## sapphire (aluminum(III) oxide), Ta_{Al}, charge -3, spin 1/2, about C1 symmetry, nucleus: Al with 3 O at 1.83 to 1.93 Å, 2.54 Å from the atom with the most spin
HSE06 results
remark: this charge is never the stable one; the isotropic part lacks core polarization
aluminum-27 A-tensor principal value closest to zero: -8.61 MHz
intermediate-magnitude principal component of A(²⁷Al): -17.5 MHz
largest-magnitude principal value of the ²⁷Al hyperfine tensor: -26.0 MHz